Simulation summary

| crystal | case | method | remark | bond dissociation energy at 0 K [eV] |
|---|---|---|---|---|
| dissociation of IrCl(CO)2 into Ir(CO)2 and Cl in the gas phase | - | ωB97M-V//ωB97X-D3(BJ) | not checked against measurements; includes a large, rough spin-orbit shift | 3.78 |
| Rh(NH2)(OAc)2 → Rh(NH2)(OAc) + OAc (gas phase) | - | PBE0-D3(BJ)//ωB97X-D3(BJ) | not checked against measurements | 3.03 |
| the gas-phase dissociation IrCp(CO)(py) → IrCp(py) + CO | py: pyridine | PBE0-D3(BJ)//ωB97X-D3(BJ) | not checked against measurements | 1.36 |
| gas-phase dissociation Hmmp → CH3OCHC(CH3)2OH + H | parent molecule: 1-methoxy-2-methyl-2-propanol | ωB97M-V//ωB97X-D3(BJ) | not checked against measurements | 4.07 |
| SiF(OH)2 → SiF(OH) + OH (gas phase) | - | B2GP-PLYP-D3(BJ)//ωB97X-D3(BJ) | not checked against measurements | 3.41 |
| dissociation of gaseous NbI into Nb and I atoms | - | CCSD(T)//ωB97X-D3(BJ) | not checked against measurements; includes a large, rough spin-orbit shift | 3.16 |
| dissociation of IrOCl3 into IrCl3 and O in the gas phase | - | ωB97M-V//ωB97X-D3(BJ) | not checked against measurements | 3.66 |
| gas-phase dissociation InMe2(AsH3) → InMe2 + AsH3 | - | ωB97M-V//ωB97X-D3(BJ) | not checked against measurements | 0.16 |
| the gas-phase dissociation Cu(acac)(NCMe) → Cu(acac) + MeCN | NCMe: acetonitrile, acac: acetylacetonato | ωB97M-V//ωB97X-D3(BJ) | not checked against measurements | 1.10 |
| gas-phase dissociation c-C4H6F2 → C4H5F2 (SMILES FC1(F)[CH]CC1) + H | parent molecule: 1,1-difluorocyclobutane | r²SCAN-D4//ωB97X-D3(BJ) | not checked against measurements | 4.05 |
| dissociation of ZrF(NH2) into Zr(NH2) and F in the gas phase | - | r²SCAN-D4//ωB97X-D3(BJ) | not checked against measurements; a ground state's spin is unsure | 6.86 |
| WF(OH) → WF + OH (gas phase) | - | B2GP-PLYP-D3(BJ)//ωB97X-D3(BJ) | not checked against measurements; a ground state's spin is unsure | 5.59 |